Calculations on an oxygen divacancy in monoclinic zirconium(IV) oxide (charge +1, spin 1/2, on the O site with 4 Zr at a mean 2.21 Å and the O site with 3 Zr at a mean 2.09 Å, about C1 symmetry, nucleus: Zr with 7 O at 2.05 to 2.28 Å, 6.3 Å from the atom with the most spin) with HSE06 (remark: hardly checked against measurements for such a metal; the orbital term is left out, and may be large; the isotropic part lacks core polarization) yield a ⁹¹Zr dipolar hyperfine term T (A∥ = a_iso + 2T) of -0.52 MHz. Calculations on a gallium dopant on a hafnium site in monoclinic hafnium zirconate [Pc] (polar orthorhombic phase, Hf and Zr in alternate (001) planes, charge +1, spin 1, about C1 symmetry, nucleus: Zr with 7 O at 2.02 to 2.35 Å, 2.35 Å from the atom with the most spin) with DD-PBE0 on HSE06 geometries (remark: a lower, rearranged state exists; the isotropic part lacks core polarization) yield a ⁹¹Zr dipolar hyperfine term T (A∥ = a_iso + 2T) of 0.21 MHz.